Computed values

compound & space group & theory & remark & me* [m_e] \\
\hline
Ag3K2LiO8V2 & P-4 & LAK & - & 0.89 \\
Mg4Zn3Cd3Se8Te2 & Cm & PBEsol & - & 0.11 \\
Ag3Al4AuS2Te6 & P1 & PBEsol & - & 0.11 \\
FeS6Ta2 & Cm & r2SCAN+D3(BJ) & doubtful & 1.00 \\